Calculated properties

When the etch step (*O)SiF3 + CF4(g) → *OCF3 + SiF4(g) (CF4 breaking the last Si-O back bond; once the site has reacted with 2 HF) on SiO2(101) surface in the α-cristobalite phase with a silanol number of 4.9 OH/nm² (single silanols) (periodic slab with a lateral area of 1.63 nm²) is calculated with HSE06-D3(BJ)//r²SCAN+rVV10 with a ωB97M-V cluster correction (remark: not checked against measurements), the energy of adsorption before reaction (negative = favourable) is -0.18 eV, the overall reaction energy (isolated reactants to isolated products) is 0.03 eV, the reaction energy ΔEr (free reactants to adsorbed products, desorption excluded) is -0.10 eV and the desorption energy E_des of the volatile product is 0.13 eV.
When the etch step (*Si)2(*SiCl)SiCl + Cl(g) → (*Si)(*SiCl)SiCl2 + *Si• (Cl• breaking the Si-Si back bond) on Si(100)-(2×1), with one Cl on each dimer atom (1.18 nm² cell) is calculated with HSE06-D3(BJ)//r²SCAN+rVV10 (remark: not checked against measurements; without the halogen atom's spin-orbit coupling), the adsorption energy of the reactant in the initial state, negative when bound is -0.17 eV.
We ran HSE06-D3(BJ)//r²SCAN+rVV10 on the reaction NH3(g) → NH2* + H* (dissociative adsorption; NH2 goes to the Al adatom and H to the N rest atom) at an adatom and the nearest rest atom (bare Al and bare N) on clean AlN(000-1)-(2×2) surface with Al adatoms (1.00 nm² slab cell) (remark: not checked against measurements) and found that its ΔE_ads before reaction (negative if bound) is -1.91 eV and its overall reaction energy, from the separated reactants to the product is -3.24 eV.
We ran HSE06-D3(BJ)//r²SCAN+rVV10 on the ligand transfer F* + SiCl2(CH3)2 → Cl* + SiFCl(CH3)2, which hands Cl to a top Sc atom (originally bonded to 5 F) on 5-coordinated surface site of ScF3 (100) (lateral cell area of 1.62 nm²) (remark: not checked against measurements) and found that its adsorption energy of the reactant in the initial state, negative when bound is -0.98 eV, its overall reaction energy, separated reactants to separated products is -0.33 eV, its energy of the adsorbed products relative to the separated reactants, before desorption is -1.10 eV and its ΔE_des of the gaseous product is 0.77 eV.
When the etch step (*Si)2(*SiH)GeH + H2O(g) → (*Si)2GeH(OH) + *SiH2 (H2O breaking the Ge-Si dimer bond) on Si0.5Ge0.5(100)-(2×1) surface, each dimer atom capped by one H (four-coordinate germanium site, initial bond distances 1.54 Å to hydrogen and 2.40, 2.41 and 2.44 Å to silicon, 1.22 nm² cell) is calculated with HSE06-D3(BJ)//r²SCAN+rVV10 (remark: not checked against measurements; one random arrangement of the alloy), the adsorption energy of the reactant in the initial state, negative when bound is -0.24 eV and the reaction energy ΔEr from the isolated reactants to the product is 0.08 eV.
We ran r²SCAN+rVV10 on the etch step NF3(g) → F (on 1 Hf) + NF2 (on 1 Hf) (NF3 breaking its N-F bond) on bare monoclinic HfO2(-111) (1.31 nm² cell) (remark: not checked against measurements) and found that its adsorption energy of the reactant in the initial state, negative when bound is -0.50 eV and its reaction energy ΔEr from the isolated reactants to the product is -1.08 eV.
We ran HSE06-D3(BJ)//r²SCAN+rVV10 on the ligand transfer F* + CCl4 → Cl* + CFCl3, which hands Cl to a top Ga atom (originally bonded to 3 F and 2 O) on fluorine-passivated β-Ga2O3(010) with 11.6 fluorine atoms per nm² (lateral cell area of 1.37 nm²) (remark: not checked against measurements; the surface is metastable, as it has a lower form) and found that its adsorption energy of the reactant in the initial state, negative when bound is -0.58 eV and its energy of the adsorbed products relative to the separated reactants, before desorption is -0.56 eV.
When the reaction GaCl3(g) → GaCl2* + Cl* (dissociative adsorption; GaCl2 goes to the Ga adatom and Cl to the Ga rest atom) at an adatom and the nearest rest atom (bare Ga and bare Ga) on clean GaN(0001)-2×2 with Ga adatoms (1.05 nm² cell) is calculated with rev-vdW-DF2//r²SCAN+rVV10 (remark: not checked against measurements), the ΔE_ads before reaction (negative if bound) is -2.92 eV and the overall reaction energy, from the separated reactants to the product is -3.42 eV.
When the etch step (*C)3SiH + HF(g) → (*C)3SiF + H2(g) (HF replacing H) on 4H-SiC(0001) slab whose top-layer Si atoms are each capped with a single H (periodic slab with a lateral area of 0.98 nm²) is calculated with HSE06-D3(BJ)//r²SCAN+rVV10 (remark: not checked against measurements; on the hexagonally stacked one of this polytype's two terraces), the energy of adsorption before reaction (negative = favourable) is -0.12 eV, the overall reaction energy (isolated reactants to isolated products) is -1.18 eV, the reaction energy ΔEr (free reactants to adsorbed products, desorption excluded) is -1.23 eV and the desorption energy E_des of the volatile product is 0.05 eV.
When the reaction SiH4(g) + H* → SiH3* + H2(g) (exchange with a surface group; the molecule's Si atom gives one of its own H atoms to the leaving group, and takes the surface's) at a surface Ge atom on Ge(001)-(2×1):H (2.56 nm² slab cell) is calculated with RPBE//r²SCAN+rVV10 (remark: not checked against measurements), the ΔE_ads before reaction (negative if bound) is 0.17 eV, the reaction energy ΔE, separated reactants → separated products is -0.12 eV, the E(adsorbed products) − E(separated reactants), before desorption is -0.04 eV and the energy of desorption of the gaseous product is -0.08 eV.
We ran r²SCAN+rVV10 on the ligand transfer F* + TiCl4 → Cl* + TiFCl3, which hands Cl to a top Ti atom (originally bonded to 4 O and 2 F) on fluorinated anatase TiO2(101), with 10.3 F per nm² (1.16 nm² cell) (remark: not checked against measurements) and found that its adsorption energy of the reactant in the initial state, negative when bound is -0.39 eV, its overall reaction energy, separated reactants to separated products is 0.00 eV, its energy of the adsorbed products relative to the separated reactants, before desorption is -0.43 eV and its ΔE_des of the gaseous product is 0.42 eV.
When the reaction O-SiMe3* + H2O → O-H* + SiMe3(OH) (inhibitor's displacement; following O-H* + SiMe3(NMe2) → O-SiMe3* + HNMe2; the grafted Si is bonded to one O of the surface) on hydroxylated α-Al2O3(0001), with 15.3 bridging OH per nm² (1.37 nm² cell) is calculated with HSE06-D3(BJ)//r²SCAN+rVV10 (remark: not checked against measurements), the ΔE_ads before reaction (negative if bound) is -0.63 eV and the reaction energy at the most stable site found, from separated reactants to separated products is 0.22 eV.